With LDA, we obtain for ordered Hf0.25Zr0.5Ti0.25Si in Pmm2, #25 a longest center-to-vertex distance in the Ti coordination polyhedron of 3.346 Å. Calculations on TiVSi2 in Immm, #71 (+2% axial strain in the [001] direction) with PBEsol yield a longest center-to-vertex distance in the Ti coordination polyhedron of 2.810 Å and a mean transverse strain ε_trans of -0.943 %.